Computed values

TiV2(110) surface in I4/mmm, slab: large
functional: BEEF-vdW, on RPBE's structures
CO adsorption energy (BEEF-vdW): -2.60 eV